crystal	symmetry	system	theory	surface energy γ [J m-2]
intermetallic Co$_3$NiAl$_3$	R3m, no. 160	(11$\bar{2}$0) slab, slab thickness = 6.6 Å	GGA-PBEsol	1.89
Zr$_5$CN$_4$	Immm, no. 71	(0 1 0) slab, slab thickness = 4.6 Å	PET-OMAD-S (machine-learned potential)	1.52